{"formula": "Ba2MgRhO6", "sg": "Fm-3m", "xc": "DFT-r2SCAN", "avg. Bader charge (Ba) [e]": 1.60, "avg. Bader charge (Mg) [e]": 1.77, "avg. Bader charge (Rh) [e]": 1.96, "avg. Bader charge (O) [e]": -1.15}
{"formula": "V3NiRh4", "sg": "Pmma", "xc": "DFT-r2SCAN", "avg. Bader charge (V) [e]": 1.10, "avg. Bader charge (Ni) [e]": -0.11, "avg. Bader charge (Rh) [e]": -0.80}
{"formula": "HfNbMn", "sg": "I4mm", "xc": "DFT-r2SCAN", "avg. Bader charge (Hf) [e]": 0.89, "avg. Bader charge (Nb) [e]": 0.06, "avg. Bader charge (Mn) [e]": -0.95}
{"formula": "Mn5Rh6Ga", "sg": "Immm", "xc": "DFT-r2SCAN", "avg. Bader charge (Mn) [e]": 0.83, "avg. Bader charge (Rh) [e]": -0.78, "avg. Bader charge (Ga) [e]": 0.55}
{"formula": "RbIrPbH6", "sg": "P3m1", "xc": "DFT-r2SCAN", "avg. Bader charge (Rb) [e]": 0.83, "avg. Bader charge (Ir) [e]": 0.13, "avg. Bader charge (Pb) [e]": 0.98, "avg. Bader charge (H) [e]": -0.32}
{"formula": "Co3Ir", "sg": "Pnma", "xc": "DFT-r2SCAN", "avg. Bader charge (Co) [e]": 0.22, "avg. Bader charge (Ir) [e]": -0.65}
{"formula": "KTl3Sb2Se6", "sg": "C2/m", "xc": "r²SCAN+rVV10", "avg. Bader charge (K) [e]": 0.80, "avg. Bader charge (Tl) [e]": 0.61, "avg. Bader charge (Sb) [e]": 1.01, "avg. Bader charge (Se) [e]": -0.77}
{"formula": "Y6PdTe5", "sg": "C2/m", "xc": "r²SCAN+rVV10", "avg. Bader charge (Y) [e]": 1.68, "avg. Bader charge (Pd) [e]": -2.70, "avg. Bader charge (Te) [e]": -1.48}
{"formula": "CrRh3Ir6", "sg": "P21/m", "xc": "DFT-r2SCAN", "avg. Bader charge (Cr) [e]": 1.07, "avg. Bader charge (Rh) [e]": 0.10, "avg. Bader charge (Ir) [e]": -0.23}
{"formula": "V2MnAl", "sg": "Immm", "xc": "DFT-r2SCAN", "avg. Bader charge (V) [e]": 0.33, "avg. Bader charge (Mn) [e]": -0.91, "avg. Bader charge (Al) [e]": 0.25}
{"formula": "Sc2Ag2Ga3", "sg": "Cmcm", "xc": "DFT-r2SCAN", "avg. Bader charge (Sc) [e]": 1.56, "avg. Bader charge (Ag) [e]": -0.65, "avg. Bader charge (Ga) [e]": -0.60}
{"formula": "Fr2AuBr", "sg": "R-3m", "xc": "r²SCAN+rVV10", "avg. Bader charge (Fr) [e]": 0.81, "avg. Bader charge (Au) [e]": -0.79, "avg. Bader charge (Br) [e]": -0.84}
{"formula": "Ca2MgCu", "sg": "Cmcm", "xc": "DFT-r2SCAN", "avg. Bader charge (Ca) [e]": 1.20, "avg. Bader charge (Mg) [e]": -0.12, "avg. Bader charge (Cu) [e]": -2.29}
{"formula": "Tb3CuSiSe7", "sg": "P6_3", "xc": "DFT-r2SCAN", "avg. Bader charge (Tb) [e]": 1.90, "avg. Bader charge (Cu) [e]": 0.27, "avg. Bader charge (Si) [e]": 2.24, "avg. Bader charge (Se) [e]": -1.17}
{"formula": "Ba2ZnNpO6", "sg": "Fm-3m", "xc": "r²SCAN+U", "avg. Bader charge (Ba) [e]": 1.60, "avg. Bader charge (Zn) [e]": 1.39, "avg. Bader charge (Np) [e]": 2.72, "avg. Bader charge (O) [e]": -1.22}
{"formula": "CaMn2O4", "sg": "P-1", "xc": "r²SCAN+U", "avg. Bader charge (Ca) [e]": 1.61, "avg. Bader charge (Mn) [e]": 1.76, "avg. Bader charge (O) [e]": -1.28}
{"formula": "TaS4", "sg": "C2/c", "xc": "r²SCAN+rVV10", "avg. Bader charge (Ta) [e]": 1.83, "avg. Bader charge (S) [e]": -0.46}
{"formula": "NaCuUSe4", "sg": "P21/m", "xc": "DFT-r2SCAN", "avg. Bader charge (Na) [e]": 0.88, "avg. Bader charge (Cu) [e]": 0.38, "avg. Bader charge (U) [e]": 1.97, "avg. Bader charge (Se) [e]": -0.81}
{"formula": "C11H16N2O5S", "sg": "P-1", "xc": "r²SCAN+rVV10", "avg. Bader charge (C) [e]": 0.20, "avg. Bader charge (H) [e]": 0.14, "avg. Bader charge (O) [e]": -0.96, "avg. Bader charge (N) [e]": -0.50, "avg. Bader charge (S) [e]": 1.28}
{"formula": "VCo5Pt6", "sg": "Immm", "xc": "DFT-r2SCAN", "avg. Bader charge (V) [e]": 1.36, "avg. Bader charge (Co) [e]": 0.53, "avg. Bader charge (Pt) [e]": -0.67}
{"formula": "Fe2Pd5Au2", "sg": "C2/m", "xc": "DFT-r2SCAN", "avg. Bader charge (Fe) [e]": 0.86, "avg. Bader charge (Pd) [e]": -0.18, "avg. Bader charge (Au) [e]": -0.42}
{"formula": "V2Pd8Au", "sg": "C2/m", "xc": "DFT-r2SCAN", "avg. Bader charge (V) [e]": 1.23, "avg. Bader charge (Pd) [e]": -0.28, "avg. Bader charge (Au) [e]": -0.22}
{"formula": "KScS2", "sg": "R-3m", "xc": "DFT-r2SCAN", "avg. Bader charge (K) [e]": 0.80, "avg. Bader charge (Sc) [e]": 1.90, "avg. Bader charge (S) [e]": -1.35}
{"formula": "Bi3SBr7", "sg": "P3m1", "xc": "r²SCAN+rVV10", "avg. Bader charge (Bi) [e]": 1.47, "avg. Bader charge (S) [e]": -0.81, "avg. Bader charge (Br) [e]": -0.51}